{"compound": "tetragonal AuAg6Mg", "space_group": "No. 123", "method": "r2SCAN", "d_NN(Mg–Ag) [Å]": 2.89, "distance between nearest silver atoms [Å]": 2.90, "d_NN(Ag–Au) [Å]": 2.90}
{"compound": "monoclinic Sn3MnS6", "space_group": "No. 11", "method": "r2SCAN", "hole effective mass at 2° from the c axis [m_e]": 2.5, "b-axis hole mass m_h,b [m_e]": 2.7, "valence-band hole effective mass at an angle of 2° to the reciprocal axis a* [m_e]": 11}
{"compound": "orthorhombic OsLuH5", "space_group": "No. 63", "method": "HSE06", "calculated smallest valence-to-conduction band separation at the same k-point [eV]": 2.67, "calculated E_g (with SOC) [eV]": 2.39, "calculated lowest direct bandgap including spin-orbit interaction [eV]": 2.53}
{"compound": "orthorhombic Cu2Ca2As3", "space_group": "No. 63", "method": "r2SCAN", "Re ε_r at 633 nm wavelength": 7.5, "imaginary permittivity ε″ at 633 nm": 3.7}
{"compound": "Fe(CF3SO3)2·6H2O", "space_group": "P-1", "method": "r2SCAN+U+rVV10", "net magnetization [Bohr magnetons per atom]": 0.11}
{"compound": "orthorhombic Pm2O5C", "space_group": "No. 63", "method": "r2SCAN", "remark": "4f levels left out", "energy above the convex hull [meV/atom]": 0.0, "density [g/cc]": 5.97}
{"compound": "Tl3OI", "space_group": "P63/mmc", "method": "r2SCAN+rVV10 shifted to the HSE06 gap", "calculated optical absorption onset relative to E_g [eV]": 0.06, "direct absorption edge (α = 10 μm⁻¹) [eV]": 2.58, "direct optical absorption coefficient α at λ = 589 nm [per μm]": 3.2, "ideal solar cell efficiency η (thickness L = 0.5 μm, direct absorption) [%]": 24.3}
{"compound": "orthorhombic In9Rh4Mg11", "space_group": "No. 65", "method": "r2SCAN", "mean net atomic charge of Mg from Bader analysis [e]": 1.53, "mean net atomic charge of Rh from Bader analysis [e]": -1.99, "mean net atomic charge of In from Bader analysis [e]": -0.98}
{"compound": "trigonal In2Sc4O9", "space_group": "No. 165", "method": "r2SCAN", "m_h* (ab plane) [m_e]": 3.3, "m_h* (∥ c) [m_e]": 7.0}
{"compound": "BaFe2C2", "space_group": "I4/mmm", "method": "r2SCAN", "5d-projected local density of states at the Fermi level per eV per barium atom": 0.27, "3d-projected local density of states at the Fermi level per eV per iron atom": 0.79, "2p-projected local density of states at the Fermi level per eV per carbon atom": 0.11}
{"compound": "tetragonal AuPtNbTa", "space_group": "No. 99", "method": "r2SCAN", "interband ε_2 at 3 eV": 18, "interband ε_2 at 5 eV": 12}
{"compound": "rhombohedral C21H30AgF6Sb", "space_group": "No. 146", "method": "r2SCAN+rVV10", "energy above the convex hull [meV/atom]": 124, "cohesive energy of the solid [eV per atom]": 4.49, "density [g/cc]": 2.04, "formation energy with SOC [eV per atom]": -0.364}
{"compound": "monoclinic HfInCuSe3", "space_group": "No. 11", "method": "r2SCAN", "formation energy [eV per atom]": -0.92}
{"compound": "rhombohedral NbTlF6", "space_group": "No. 148", "method": "r2SCAN", "mean net atomic charge of Tl from Bader analysis [e]": 0.95, "mean net atomic charge of Nb from Bader analysis [e]": 3.16, "mean net atomic charge of F from Bader analysis [e]": -0.69}
{"compound": "triclinic Mn4MgS6", "space_group": "No. 2", "method": "r2SCAN", "calculated electronic band gap [eV]": 0.00}
{"compound": "Al2Si2O5(OH)4", "space_group": "P1", "method": "r2SCAN+rVV10", "m*_DOS,h [m_e]": 15, "VB effective density of states at 300 K [per cm³]": 1.4e+21, "energy separation between the two highest valence bands [eV]": 0.01}
{"compound": "orthorhombic Cr3La2O12", "space_group": "No. 70", "method": "r2SCAN shifted to the HSE06 gap", "n(0)": 2.05, "electronic part of the relative permittivity (ε_el)": 4.21, "index of refraction at 589 nm": 2.13, "long-wavelength Δn": 0.107, "birefringence Δn at 589 nm": 0.117, "V-number": 17}
{"compound": "rhombohedral PaLa2NaS6", "space_group": "No. 146", "method": "r2SCAN+rVV10 shifted to the HSE06 gap", "direct absorption edge (α = 1 μm⁻¹) [eV]": 3.39, "calculated optical absorption onset relative to E_g [eV]": 0.06, "direct absorption edge (α = 10 μm⁻¹) [eV]": 3.66, "direct optical absorption coefficient α at λ = 589 nm [per μm]": 0.00, "ideal solar cell efficiency η (thickness L = 0.5 μm, direct absorption) [%]": 1.6}
{"compound": "La2PdZn3Al4", "space_group": "P-4m2", "method": "r2SCAN", "d_NN(Pd–Al) [Å]": 2.53, "d_NN(Zn–Al) [Å]": 2.53, "d_NN(La–Zn) [Å]": 3.29}
{"compound": "orthorhombic InAu3Cu4", "space_group": "No. 51", "method": "r2SCAN", "5p-projected electron count per In site in the occupied bands": 2.7, "In 5p-band center vs. E_F (occupied states) [eV]": -3.99}
{"compound": "Y3Pd2CuAl3", "space_group": "P-62m", "method": "r2SCAN", "stiffness matrix element C11 [GPa]": 144, "stiffness matrix element C12 [GPa]": 66.4, "stiffness matrix element C13 [GPa]": 77.3, "stiffness matrix element C33 [GPa]": 150, "stiffness matrix element C44 [GPa]": 57.0}
{"compound": "VCoRhGa", "space_group": "F-43m", "method": "r2SCAN", "CIELAB lightness L*": 82, "colour parameter a*": -5, "b* value": 0.00, "metric chroma C*_ab": 5}
{"compound": "K2LiInBr6", "space_group": "P21/c", "method": "r2SCAN+rVV10", "energy above the convex hull [meV/atom]": 0.0, "cohesive energy of the solid [eV per atom]": 3.06, "density [g/cc]": 3.88}
{"compound": "rhombohedral Be2BiCsBr8", "space_group": "No. 148", "method": "r2SCAN+rVV10", "d_NN(Be–Br) [Å]": 2.09, "d_NN(Bi–Br) [Å]": 2.88, "d_NN(Cs–Br) [Å]": 3.81}
{"compound": "RhPt5Zn4", "space_group": "P4/mmm", "method": "r2SCAN", "calculated electronic band gap [eV]": 0.00}
{"compound": "TmCo12B6", "space_group": "R-3m", "method": "r2SCAN", "M_tot (excl. 4f) [μB per formula unit]": 9.57, "magnetization excluding 4f moments [T]": 0.61, "P(E_F) in % without 4f magnetic moments": -31}
{"compound": "ternary skutterudite Ge3Ir2Se3", "space_group": "R-3", "method": "r2SCAN", "formation energy [eV per atom]": -0.52}
{"compound": "tetragonal UCs2SCl5", "space_group": "No. 107", "method": "r2SCAN+U", "m_h* (ab plane) [m_e]": 5.4, "m_h* (∥ c) [m_e]": 5.3}
{"compound": "tetragonal PtY4", "space_group": "No. 87", "method": "r2SCAN", "remark": "metallic, and in good metals electrons carry most of the heat", "ratio of bulk modulus to shear modulus": 2.36, "longitudinal speed of sound [km/s]": 3.62, "transverse acoustic velocity [km/s]": 1.88, "average sound velocity [km/s]": 2.11, "Debye characteristic temperature [K]": 205, "κ_ph,min [W/m-K]": 0.44}
{"compound": "BaMnSn2F8", "space_group": "P-1", "method": "r2SCAN+U+rVV10", "energy above the convex hull [meV/atom]": 76, "density [g/cc]": 5.18, "formation energy with SOC [eV per atom]": -2.946}
{"compound": "tetragonal polonium tetrafluoride", "space_group": "No. 141", "method": "r2SCAN", "6p-projected electron count per Po site in the occupied bands": 1.2, "occupied Po 6p band center relative to the valence band maximum [eV]": -4.69, "2p-projected electron count per F site in the occupied bands": 5.6, "occupied F 2p band center relative to the valence band maximum [eV]": -2.53}
{"compound": "K2PbThS4", "space_group": "P2/m", "method": "r2SCAN+rVV10", "electric field gradient (EFG) V_zz at lead nuclei [×10²¹ V/m²]": 6.43, "asymmetry parameter η of the Pb EFG tensor": 0.17, "electric field gradient (EFG) V_zz at thorium nuclei [×10²¹ V/m²]": 19.5, "asymmetry parameter η of the Th EFG tensor": 0.68, "absolute value of the nuclear quadrupole coupling constant of thorium [MHz]": 1464, "Th NQR frequency ν_NQR (highest line) [MHz]": 408}